First-principles data

| Crystal | Symmetry | Theory | Remark | Result |
|---|---|---|---|---|
| TlInF6 | R-3 | r²SCAN | - | bulk modulus 22 GPa |
| V₃Al | P6₃/mmc | vdW-DF-cx | doubtful: it includes the strain energy of another functional's geometry | ΔE_f -0.05 eV per atom |